First-principles data

A Ti interstitial in ordered Ga0.875Al0.125As [No. 216] (ordered alloy) was studied in DFT-r2SCAN, where its d_min(Ti–Ga), q = +2 equals 2.64 Å and its d_min(Ti–Ga), q = +1 equals 2.60 Å.